With HSE06, we obtain for Au2SiO3 in Cmcm a formation energy of -1.3 eV per atom. With r²SCAN, we obtain for TiIrBi in F-43m a formation energy of -0.6 eV per atom. With r2SCAN+U, we obtain for NaFe2V3O8 in P43212 a formation energy of -2.2 eV per atom. Calculations on CaBi4Nb2O11Te in Pmc21 with r2SCANh yield a formation energy of -2.1 eV per atom. Calculations on WMoO6 in P-1 with r²SCAN yield a formation energy of -2.2 eV per atom. With r²SCAN, we obtain for Y3O2NS in P63mc a formation energy of -3.0 eV per atom. Calculations on Ba4Al6O13 in P63mc with r²SCAN yield a formation energy of -3.2 eV per atom. With r2SCAN+rVV10, we obtain for HfGeSi in Cmcm a formation energy of -0.5 eV per atom. With r2SCAN+rVV10, we obtain for K3AgAl4O8 in P21 a formation energy of -2.7 eV per atom. With r2SCAN+rVV10, we obtain for Hf4NbIrBi2 in I4/mcm a formation energy of -0.4 eV per atom. With vdW-DF-cx, we obtain for Hf2SeS2 in P3m1 a formation energy of -1.5 eV per atom. With r²SCAN, we obtain for NaTaO2 in P63/mmc a formation energy of -2.4 eV per atom.